Sc3Ni2Ga [P4/mmm], (110) surface, 6.7 Å film by DFT (PBEsol) => surface formation energy 1.46 J/m2